Computed values

Crystal; Space group; Case; Functional; Remark; Result
La2Te5; P21/m; P substituting for Te (site 5 of 5), 1 in 20; HSE06+D3(BJ); -; DOS near E_F (about ±0.4 eV) 0.169 states/eV per atom
Rh5FeTi2B2; P4/mbm, tetragonal; neutral Rh vacancy (4-fold site), simulation box of 40 atoms; mBEEF; -; "DOS near E_F (about ±0.4 eV) 0.584 states/eV per atom; maximum atom-resolved spin moment 3.344 Bohr magnetons"
BiRh2PS2; P2_1, monoclinic; -; MACE-MPA-0+D3(BJ) (machine-learned potential); -; cell volume per atom 17.3 Å³/atom
CrNaK2F6; Fm-3m, cubic; -; PBEsol+U; -; maximum atom-resolved spin moment 2.784 Bohr magnetons
In8P4As3Sb; Cm; Cd substituting for In (site 7 of 8), 1 in 16; DFT (r2SCAN); -; substitution energy 0.69 eV
Al3Ga2Zr; -; slab model of the (001) surface, thickness: approx. 12 Å, indexing: ordered cell; DFT (r2SCAN); -; DOS near E_F (about ±0.2 eV) 0.314 states/eV per atom
NiCu2Ti5; I4/mmm, tetragonal; -; r²SCAN+rVV10; -; ΔH_f -0.04 eV atom⁻¹
AgAu; P-6m2, hexagonal; (11-20)-oriented surface, 4.3 Å thin film; EAM (force field); -; specific surface energy 1.16 J/m²
Ca5Au4In; P4/mmm; (101) surface, 10.5 Å film; HSE12s; -; workfunction 3.35 eV
delta-Al3Pd2; P-3m1, trigonal; Zn incorporated on the Pd sublattice, 1-in-18 replacement; DFT (LDA); -; DOS near E_F (about ±0.4 eV) 0.232 states/eV per atom
VZrHf2Se8; P2/m, monoclinic; Ti incorporated on the Hf sublattice (site 1 of 2), 1-in-4 replacement; HSEsol; -; "net spin magnetic moment per cell 2.004 Bohr magnetons; maximum atom-resolved spin moment 1.506 Bohr magnetons"
SnRhTa4; I422, tetragonal; -; DFT (r2SCAN); -; DOS near E_F (about ±0.4 eV) 0.795 states/eV per atom
C38-type manganese aluminum germanide; -; Zn incorporated on the Ge sublattice, 1-in-8 replacement; DFT-PBEsol; -; "DOS near E_F (about ±0.4 eV) 0.438 states/eV per atom; spin polarization near the Fermi level -21.83 %; net spin magnetic moment per cell 15.02 Bohr magnetons; maximum atom-resolved spin moment 1.964 Bohr magnetons"
ZnCdS2; -; slab model of the (110) surface, film thickness ca. 10 Å, Miller–Bravais indices {21-30} in the hexagonal parent, Se substitution at the outermost S positions; HISS; -; IP 6.63 eV
AlIn4PAs4; I-4m2, tetragonal; (1 0 0)-oriented surface, 8.4 Å thin film; r²SCAN+D3(BJ)-ATM; -; specific surface energy 0.74 J/m²
Zr4InGe; P4/mcc; Cd substituting for In, 12.5% Cd; MS-PBEl; doubtful; DOS near E_F (about ±0.4 eV) 0.854 states/eV per atom